crystal  symmetry  method  remark  near-Fermi-level density of states (DOS, window half-width ≈ 0.2 eV) [states/eV per atom]
Zn3Sb2  Pn-3m  r²SCAN  doubtful  0.273